When the Cl_O defect in amorphous InGaZnO₄ (parent site O, CN = 3: Zn (1.96 Å), In (2.03 Å), In (2.08 Å)) is calculated with HISS (remark: a learned potential made the glass; not checked against measurements; one site in one model), the O vacancy filling energy relative to ½Cl₂ (q = 0 empty, q = +1 filled, EF at the CBM, negative if exothermic) is -1.52 eV and the O vacancy filling energy relative to ½Cl₂ (q = +2 empty, q = +1 filled, EF at the CBM, negative if exothermic) is -2.30 eV.